DFT results

crystal; method; remark; bond dissociation enthalpy (BDE) at 298 K [kJ/mol]
gas-phase reaction IrCp(CO)2 → Ir(CO)2 + Cp; r2SCAN-D4//PBE0-D3(BJ); "not checked against measurements; spin-orbit coupling is treated only roughly"; 387.4